Task: estimate the derived from the RPA on formation and cohesion (on PBEsol's orbitals) result for LiZnSb (F-43m).
Answer: random-phase approximation (RPA) formation energy E_f normalized per Li atom -1.32 eV

Task: estimate the derived from the RPA on formation and cohesion (on PBEsol's orbitals) result for LiCu5Si2 (P4/mmm).
Answer: random-phase approximation (RPA) formation energy E_f normalized per Li atom -0.84 eV

Task: estimate the derived from the RPA on formation and cohesion (on PBEsol's orbitals) result for Li4In (R-3m).
Answer: random-phase approximation (RPA) formation energy E_f normalized per Li atom -0.26 eV

Q: What does derived from the RPA on formation and cohesion (on PBEsol's orbitals) give for Li2NiSi3 (P63/mmc)?
A: The random-phase approximation (RPA) formation energy E_f normalized per Li atom is -0.85 eV.

Task: estimate the derived from the RPA on formation and cohesion (on PBEsol's orbitals) result for Li8GaGe (R-3m).
Answer: random-phase approximation (RPA) formation energy E_f normalized per Li atom -0.31 eV

Task: estimate the derived from the RPA on formation and cohesion (on PBEsol's orbitals) result for LiCuAu2 (P4/mmm).
Answer: random-phase approximation (RPA) formation energy E_f normalized per Li atom -1.20 eV

Task: estimate the derived from the RPA on formation and cohesion (on PBEsol's orbitals) result for Li2CdSn (Fm-3m).
Answer: random-phase approximation (RPA) formation energy E_f normalized per Li atom -0.66 eV

Q: What does derived from the RPA on formation and cohesion (on PBEsol's orbitals) give for LiCu2Ge (Fm-3m)?
A: The random-phase approximation (RPA) formation energy E_f normalized per Li atom is -0.80 eV.

Q: What does derived from the RPA on formation and cohesion (on PBEsol's orbitals) give for Li3GaSn2 (I41/amd)?
A: The random-phase approximation (RPA) formation energy E_f normalized per Li atom is -0.71 eV.

Task: estimate the derived from the RPA on formation and cohesion (on PBEsol's orbitals) result for Li9Sn2Si (P-3m1).
Answer: random-phase approximation (RPA) formation energy E_f normalized per Li atom -0.49 eV

Task: estimate the derived from the RPA on formation and cohesion (on PBEsol's orbitals) result for Li2Ga (Cmcm).
Answer: random-phase approximation (RPA) formation energy E_f normalized per Li atom -0.46 eV